crystal & system & theory & remark & IR intensity per cell from the dynamic dipole normal to the surface [km/mol] \\
\hline
α-cristobalite SiO2(101) with 4.9 single silanols per nm² & band of the rock of CH3 bonded to two Al (mixed with the Si-O stretch of OH bonded to Al and Si; the higher in wavenumber of 2 such; one mode per cell) at the reacting site after the step O-SiMe3* + Al2Me6 → O-Al2Me5* + SiMe4 (earlier: SiMe3(NMe2) binds at O-H and loses NMe2 as HNMe2), 1.6 nm² cell & r²SCAN+rVV10 & not checked against measurements; the product may have lower forms & 4.6 \\